First-principles data

cubic Cu6SnWSe8 (F-43m, no. 216), vacancy on the Cu sublattice (VCu), Δμ at the growth limit of lowest defect ΔH_f by r²SCAN with HSE06 band edges -> formation energy with Fermi level at valence band top (charge 0) 0.81 eV, formation energy with Fermi level at valence band top (charge -1) 0.95 eV
cubic magnesium arsenide (Ia-3, no. 206), Al on the Mg site (AlMg), Δμ at the growth limit of lowest defect ΔH_f by r²SCAN with HSE06 band edges -> formation energy with Fermi level at valence band top (charge +1) -0.78 eV, formation energy with Fermi level at valence band top (charge 0) 1.24 eV, formation energy with Fermi level at valence band top (charge -1) 3.46 eV